DFT results

Compound; System; Method; Remark; Hafnium 4f7/2 ionisation energy referred to the adsorbate-free surface's vacuum level after calibration against a single measured line [eV]
hydroxylated monoclinic HfO2(-111), with 2.3 terminal OH and 2.3 bridging OH per nm²; "surface Hf atom (bonded to 6 O and H; 1.6 Å below the adsorbate-free surface's top heavy atom; one of 2 alike) beside intact adsorbed Si2H6, coverage 0.76 per nm²"; HSE06 ΔSCF on r2SCAN+rVV10 geometries; "its lab check passed, but had no case like this; its calibration, in a metal, may not carry over; less sure for a transition metal in a compound"; 21.33
low-cristobalite SiO2 (101) facet terminated by single silanols at 4.9/nm²; "Hf atom (in C2H8GaHfO3; bonded to 3 O, and to 2 O of the surface) of the adsorbed product of the step Hf-O-H* + GaMe3 → Hf-O-GaMe2* + CH4 (earlier: HfCl4 binds at O-H and loses Cl as HCl, then H2O replaces the grafted group's Cl with OH, releasing HCl (three times)), adsorbate coverage of 0.61 per nm²"; HSE06 ΔSCF on r2SCAN+rVV10 geometries; "its lab check passed, but had no case like this; its calibration, in a metal, may not carry over; the product may have lower forms; less sure for a transition metal in a compound"; 22.64